Simulation summary

Q: What does r²SCAN+rVV10 give for Ag3CuBr4 (Pm-3m, no. 221)?
A: The calculated density is 6.50 g/cc, the decomposition energy ΔE_d (compound minus competing phases) is 76 meV atom⁻¹ and the E_coh is 2.79 eV atom⁻¹.

Q: What does r²SCAN, for the best-conducting or the mean polarisation give for BaBe2Si2 (I4/mmm, no. 139) (remark: above a zero of ε1 at 0.72 eV that is too damped to count)?
A: The lowest plasmon energy for the electric field along the most conductive direction or averaged over directions is 13.27 eV.

Q: What does r²SCAN, for the best-conducting or the mean polarisation give for ThNiSi (P63/mmc, no. 194) (remark: above a zero of ε1 at 0.34 eV that is too damped to count)?
A: The lowest plasmon energy for the electric field along the most conductive direction or averaged over directions is 15.36 eV.

Task: estimate the DFT-r2SCAN result for SrPb2F6 (I4/mmm, no. 139).
Answer: magnetization M 0.00 μB/atom

Task: estimate the DFT-HSE06 result for Rb2ZrS3 (Cmcm, no. 63).
Answer: calculated lowest direct bandgap 2.62 eV

Q: What does r²SCAN+rVV10 give for CsCu2I3 (Cmcm, no. 63)?
A: The frequency of the softest optical mode at the Brillouin-zone center is -34 1/cm and the highest optical phonon frequency for q → 0 including the nonanalytic term is 157 1/cm.

Q: What does a relaxation time of 10 fs in r²SCAN with spin-orbit coupling give for Hg4Te3Se (P-43m, no. 215) (temperature: 300, doping: 20)?
A: The (S²σ)_max for hole doping (CRTA, τ = 10 fs, T = 300 K) is 4.1 μW/(cm K²).

Task: estimate the r²SCAN+rVV10 result for K2NaBAs2 (Immm).
Answer: calculated density 2.48 g/cc, decomposition energy ΔE_d (compound minus competing phases) 66 meV atom⁻¹ and E_coh 3.00 eV atom⁻¹